First-principles data

Formula	Space group	Functional	Electron band mass [m_0]
rhombohedral B1 Ca2 F1 O3	R-3c, #167	r²SCAN	0.68